Computed values

According to N12, BaCoBi2 in Cmcm (spins ferromagnetic) (remark: doubtful: it includes the strain energy of another functional's geometry) has a formation energy of -0.33 eV per atom.